Calculated properties

Al8Mo3 (C2/m, No. 12), 0.2 at.% Al-rich, unit cell with β = 101° / r²SCAN + dilute-defect thermodynamics (remark: this method missed its lab check on diffusion in compounds; a lower path may exist; uses lower magnetic states in which it wasn't relaxed) / effective activation energy at 300 °C of diffusion by the Mo vacancy, formation plus migration (along b) 4.12 eV / effective activation energy at 300 °C of diffusion by the Al antisite-vacancy pair, formation plus migration (along b) 4.07 eV / effective activation energy at 300 °C of diffusion by the divacancy, formation plus migration (along b) 5.42 eV